Compound; Symmetry; System; Functional; Remark; Electron effective mass m* [m_0]
KTl₂Bi₃S₆; C2/m, #12; -; LAK; -; 0.26
ordered Cd₀.₇₅Zn₀.₂₅S₀.₅Te₀.₅; Cmm2, #35; -; PBE; -; 0.08
ordered Sc₀.₃₇₅Ga₀.₂₅Al₀.₃₇₅N; Pm, #6; -; PBEsol; -; 0.30
ScInO3; Pna21; -; r²SCAN; -; 0.38
CaGe₂Sn₃O₆; Cm, #8; -; PBE; doubtful; 0.72
ZnSiN₂; P3m1, #156; -; GLLB-SC; -; 0.27
YInSi₂O₇; C2, #5; -; PBEsol; -; 0.46
Li₂ZnGe₂O₆; P2, #3; -; RPBE; -; 0.41
CsKH6SnO6; R3; -; PBE; -; 0.44
La₂ScAlO₆; R3̄, #148; -; PBEsol; doubtful; 2.36
alpha-MoTe₂; -; nanosheet, 2 ML; PBEsol; -; 0.54
SnGeSi4; Imm2; -; PW91; -; 0.27
RbK₂TaO₈; I4̄, #82; -; mBJ; -; 5.63
ordered In₀.₅Ga₀.₅Se; P6₃mc, #186; -; rSCAN; -; 0.11
CrPS₄; C2/m, #12; -; LDA; -; 1.24
ordered PbSe₀.₈Te₀.₂; C2/m, #12; -; PBEsol; doubtful: the gap is so narrow that the bands may be inverted; 0.10